Computed values

Cl substitution for Ti at the (131) TB of C54 TiSi2, one solute atom per 0.73 nm², with a the shortest axis and c the longest | RPBE (remark: not checked against measurements; a lower, rearranged form isn't counted) | free-surface minus interface segregation energy per solute atom (Rice-Wang, negative = embrittling), with the most stable site on either fracture surface -4.43 eV
interstitial H at the coincidence interface of NiAl(110) with Si-terminated 3C-SiC(111), one solute atom per 1.16 nm², matched at 10:14 surface cells, rotated by 10.9°, SiC strained by 1.4% and -0.6% | RPBE (remark: the same calculation in r2SCAN missed its lab check; an idealized interface, with no sites tried inside the SiC) | Rice-Wang change in work of separation per solute atom, solute on the NiAl fracture surface (negative if embrittling) -0.49 eV
C substitution for Si at the (101) TB in MnP-type NiSi, one solute atom per 1.01 nm² | r²SCAN (remark: not checked against measurements; the fracture surfaces are metastable) | free-surface minus interface segregation energy per solute atom (Rice-Wang, negative = embrittling), with the most stable site on either fracture surface -0.95 eV | change in ideal work of separation per area, solute in its most stable free-surface site on either side -0.15 J m-2 | surface segregation energy from a substitutional site in bulk NiSi, solute at its most stable site on either fracture surface (negative if bound) -1.41 eV
interstitial H at the coincidence interface of C54 TiSi2(001) with two sheets of graphene, one solute atom per 0.59 nm², matched at 1:4 surface cells, rotated by 0.1°, graphene strained by -2.8% and -3.4%, with a the shortest axis and c the longest | RPBE+D4 (remark: the same calculation in r2SCAN missed its lab check; an idealized interface, with no sites tried inside the graphene) | Rice-Wang change in work of separation per solute atom, solute on the TiSi2 fracture surface (negative if embrittling) -0.32 eV
Ru substituting for Ni at the Σ5 (310)[001] symmetric tilt grain boundary in NiAl with the CsCl structure, one solute atom per 0.78 nm² | RPBE (remark: not checked against measurements) | free-surface minus interface segregation energy per solute atom (Rice-Wang, negative = embrittling), with the most stable site on either fracture surface 0.11 eV
phosphorus impurity at the CSL Σ7 (21-30)[0001] symmetric tilt boundary in close-packed hexagonal ruthenium, one solute atom per 0.61 nm² | r²SCAN (remark: only its sign was checked against measurements; the host has moments that may be an artifact) | free-surface minus interface segregation energy per solute atom (Rice-Wang, negative = embrittling), with the solute at its as-cleaved surface site -1.03 eV | change in work of separation per unit area (solute left in its as-cleaved position) -0.27 J m-2
Ni at the bcc Mo Σ19 (116)[1-10] symmetric tilt boundary, one solute atom per 0.61 nm² | RPBE (remark: only its sign in r2SCAN was checked against measurements) | free-surface minus interface segregation energy per solute atom (Rice-Wang, negative = embrittling), with the solute at its as-cleaved surface site -0.05 eV
Y substituting for Al at the (01-12) twin boundary in corundum Al2O3, charge 0, one solute atom per 0.98 nm² | HSE (remark: not checked against measurements) | free-surface minus interface segregation energy per solute atom (Rice-Wang, negative = embrittling), with the most stable site on either fracture surface -1.22 eV
H at the Σ7 (321)[-111] symmetric tilt grain boundary in fcc Cu, one solute atom per 0.96 nm² | GGA-PBEsol (remark: only its sign in r2SCAN was checked against measurements) | free-surface minus interface segregation energy per solute atom (Rice-Wang, negative = embrittling), with the solute at its as-cleaved surface site -0.50 eV
H in an interstitial site of the Σ3 (112)[1-10] symmetrical tilt boundary in CsCl-structured IrAl, one solute atom per 0.88 nm² | RPBE (remark: not checked against measurements) | free-surface minus interface segregation energy per solute atom (Rice-Wang, negative = embrittling), with the most stable site on either fracture surface -1.23 eV
O_i at the NiAl(110)/Ru(0001) CSL interface, one solute atom per 0.93 nm², matched at 8:15 surface cells, rotated by 30°, Ru strained by -0.2% and -2.2% | RPBE (remark: the same calculation in r2SCAN missed its lab check; an idealized interface, with no sites tried inside the Ru; the conductor would break within itself first) | Rice-Wang change in work of separation per solute atom, solute on the Ru fracture surface (negative if embrittling) -1.71 eV
Pb solute atom in the Σ9 (221)/[1-10] symmetric tilt GB of face-centred cubic Au, one solute atom per 0.77 nm² | r²SCAN (remark: only its sign was checked against measurements) | free-surface minus interface segregation energy per solute atom (Rice-Wang, negative = embrittling), with the most stable site on either fracture surface -0.96 eV | change in ideal work of separation per area, solute in its most stable free-surface site on either side -0.20 J m-2
Mo at the Ru(0001)/Ti(0001) coincidence interface, one solute atom per 1.01 nm², matched at 16:13 surface cells, rotated by 13.9°, Ti strained by 2.2% and 2.2% | GGA-PBEsol (remark: the same calculation in r2SCAN missed its lab check; an idealized interface, with no sites tried inside the Ti; the conductor would break within itself first) | Rice-Wang change in work of separation per solute atom, solute on the Ru fracture surface (negative if embrittling) -0.27 eV
fcc Ir Σ11 (113)[1-10] symmetric tilt grain boundary containing Co solute, one solute atom per 0.86 nm² | GGA-PBEsol (remark: only its sign in r2SCAN was checked against measurements) | free-surface minus interface segregation energy per solute atom (Rice-Wang, negative = embrittling), with the most stable site on either fracture surface -0.03 eV
Cl at the coincidence interface of Ir(111) with Si-terminated 3C-SiC(111), one solute atom per 0.77 nm², matched at 4:3 surface cells, rotated by 30°, SiC strained by 1.9% and 1.9% | RPBE (remark: the same calculation in r2SCAN missed its lab check; an idealized interface, with no sites tried inside the SiC; the conductor would break within itself first; includes a transfer of charge that parted faces wouldn't have) | Rice-Wang change in work of separation per solute atom, solute on the SiC fracture surface (negative if embrittling) -5.76 eV
C at the Rh(111)/TiN(111) coincidence interface with N-terminated TiN, one solute atom per 1.00 nm², matched at 16:13 surface cells, rotated by 13.9°, TiN strained by -0.4% and -0.4% | r²SCAN (remark: this method missed its lab check; an idealized interface, with no sites tried inside the TiN; the host has moments that may be an artifact) | Rice-Wang change in work of separation per solute atom, solute on the TiN fracture surface (negative if embrittling) -0.07 eV | solute effect on work of separation, ΔW_sep per unit area, solute on the TiN cleavage surface -0.01 J m-2
interstitial N at the coincidence interface of tetragonal MoSi2(110) with Ti(0001), one solute atom per 0.71 nm², matched at 4:9 surface cells, rotated by 0.1°, Ti strained by 2.8% and 2.5% | GGA-PBEsol (remark: the same calculation in r2SCAN missed its lab check; an idealized interface, with no sites tried inside the Ti; the conductor would break within itself first) | Rice-Wang change in work of separation per solute atom, solute on the MoSi2 fracture surface (negative if embrittling) 1.31 eV
O atom at the [1-210]-axis symmetric tilt grain boundary on the (10-12) plane of hcp Ti, one solute atom per 0.81 nm² | GGA-PBEsol (remark: only its sign in r2SCAN was checked against measurements; the host has moments that may be an artifact) | free-surface minus interface segregation energy per solute atom (Rice-Wang, negative = embrittling), with the solute at its as-cleaved surface site 0.40 eV
substitutional As on the Si site at the Si-terminated CoSi2(111)/N-terminated WC-type TaN(0001) coincidence interface, one solute atom per 0.86 nm², matched at 7:12 surface cells, rotated by 10.9°, TaN strained by -2.2% and -2.2% | RPBE (remark: the same calculation in r2SCAN missed its lab check; an idealized interface, with no sites tried inside the TaN; a lower structure may exist; the clean interface may be only metastable; the conductor would break within itself first; the fracture surfaces are metastable) | Rice-Wang change in work of separation per solute atom, solute on the CoSi2 fracture surface (negative if embrittling) -1.07 eV
O at the coincidence interface of Cu(111) with O-terminated α-Al2O3(0001), one solute atom per 0.72 nm², matched at 13:4 surface cells, rotated by 13.9°, Al2O3 strained by -4.2% and -4.2% | GGA-PBEsol (remark: the same calculation in r2SCAN missed its lab check; an idealized interface, with no sites tried inside the Al2O3; the conductor would break within itself first; the fracture surfaces are metastable; the bare oxygen-rich face may have a lower form) | Rice-Wang change in work of separation per solute atom, solute on the Cu fracture surface (negative if embrittling) -1.23 eV
Cl at the coincidence interface of Mo(110) with β-Si3N4(0001), one solute atom per 1.05 nm², matched at 15:2 surface cells, rotated by 19.5°, Si3N4 strained by 3.6% and 1.5% | RPBE (remark: the same calculation in r2SCAN missed its lab check; an idealized interface, with no sites tried inside the Si3N4; the fracture surfaces are metastable; includes a transfer of charge that parted faces wouldn't have) | Rice-Wang change in work of separation per solute atom, solute on the Si3N4 fracture surface (negative if embrittling) -2.75 eV
Co at the Ir(111)/TiN(111) coincidence interface with N-terminated TiN, one solute atom per 1.02 nm², matched at 16:13 surface cells, rotated by 13.9°, TiN strained by 0.8% and 0.8% | r²SCAN (remark: this method missed its lab check; an idealized interface, with no sites tried inside the TiN) | Rice-Wang change in work of separation per solute atom, solute on the Ir fracture surface (negative if embrittling) -0.90 eV | ΔW_sep (solute on the Ir fracture surface) -0.14 J m-2
Ti at the Σ3 symmetric tilt boundary with (111) boundary plane and [1-10] tilt axis in fcc Al, one solute atom per 0.83 nm² | GGA-PBEsol (remark: only its sign in r2SCAN was checked against measurements; may depend on the cell's size) | free-surface minus interface segregation energy per solute atom (Rice-Wang, negative = embrittling), with the most stable site on either fracture surface 0.18 eV
Ti at the coincidence interface of Mo(110) with Ti-terminated TiN(111), one solute atom per 0.98 nm², matched at 14:13 surface cells, rotated by 0.8°, TiN strained by 0.2% and -2.7% | r²SCAN (remark: this method missed its lab check; an idealized interface, with no sites tried inside the TiN) | Rice-Wang change in work of separation per solute atom, solute on the Mo fracture surface (negative if embrittling) -0.27 eV | ΔW_sep (solute on the Mo fracture surface) -0.04 J m-2
interfacial H interstitial in the coincidence cell of tetragonal WSi2(110) on Ta-terminated WC-type TaN(0001), one solute atom per 0.71 nm², matched at 4:9 surface cells, rotated by 0.2°, TaN strained by 3.1% and 2.3% | GGA-PBEsol (remark: the same calculation in r2SCAN missed its lab check; an idealized interface, with no sites tried inside the TaN; the conductor would break within itself first) | Rice-Wang change in work of separation per solute atom, solute on the TaN fracture surface (negative if embrittling) -1.46 eV
interstitial H at the coincidence interface of C54 TiSi2(001) with Ti-terminated TiN(111), one solute atom per 1.38 nm², matched at 7:19 surface cells, rotated by 4.2°, TiN strained by -3.1% and -3.6%, with a the shortest axis and c the longest | GGA-PBEsol (remark: the same calculation in r2SCAN missed its lab check; an idealized interface, with no sites tried inside the TiN; the host has moments that may be an artifact; the interface was relaxed in a higher electronic state; the conductor would break within itself first) | Rice-Wang change in work of separation per solute atom, solute on the TiN fracture surface (negative if embrittling) -0.76 eV
interstitial O at the Σ5 (310)[001] symmetric tilt grain boundary in fluorite NiSi2, one solute atom per 0.92 nm² | RPBE (remark: not checked against measurements; the fracture surfaces are metastable; the cut leaves faces that lie above the crystal's plain ones) | free-surface minus interface segregation energy per solute atom (Rice-Wang, negative = embrittling), with the most stable site on either fracture surface -1.02 eV
Mg atom at the Cu/Ta2N coincidence interface with Cu(111) parallel to Ta-terminated trigonal Ta2N(0001), one solute atom per 0.72 nm², matched at 13:9 surface cells, rotated by 13.9°, Ta2N strained by -1.2% and -1.2% | r²SCAN (remark: this method missed its lab check; an idealized interface, with no sites tried inside the Ta2N; the conductor would break within itself first) | Rice-Wang change in work of separation per solute atom, solute on the Cu fracture surface (negative if embrittling) -0.46 eV | ΔW_sep (solute on the Cu fracture surface) -0.10 J m-2
Ti at the coincidence-lattice interface between Cu(111) and Si-terminated 3C-SiC(111), one solute atom per 0.72 nm², matched at 13:9 surface cells, rotated by 13.9°, SiC strained by -1.4% and -1.4% | r²SCAN (remark: this method missed its lab check; an idealized interface, with no sites tried inside the SiC; the conductor would break within itself first; includes a transfer of charge that parted faces wouldn't have) | Rice-Wang change in work of separation per solute atom, solute on the SiC fracture surface (negative if embrittling) 0.64 eV | solute effect on work of separation, ΔW_sep per unit area, solute on the SiC cleavage surface 0.14 J m-2
interstitial F at a Σ11 (113)[1-10] symmetric tilt grain boundary in C1-structured CoSi2, one solute atom per 0.94 nm² | GGA-PBEsol (remark: not checked against measurements; the fracture surfaces are metastable) | free-surface minus interface segregation energy per solute atom (Rice-Wang, negative = embrittling), with the solute at its as-cleaved surface site -1.83 eV
O at the coincidence interface of Ru(0001) with TiN(001), one solute atom per 1.01 nm², matched at 16:11 surface cells, rotated by 4.3°, TiN strained by 3.1% and -0.2% | GGA-PBEsol (remark: the same calculation in r2SCAN missed its lab check; an idealized interface, with no sites tried inside the TiN) | Rice-Wang change in work of separation per solute atom, solute on the Ru fracture surface (negative if embrittling) -2.23 eV
Si substituting for Al at the coincidence interface of NiAl(110) with two sheets of graphene, one solute atom per 1.04 nm², matched at 9:20 surface cells, rotated by 30°, graphene strained by 0.8% and -1.2% | RPBE+D4 (remark: the same calculation in r2SCAN missed its lab check; an idealized interface, with no sites tried inside the graphene) | Rice-Wang change in work of separation per solute atom, solute on the NiAl fracture surface (negative if embrittling) 0.00 eV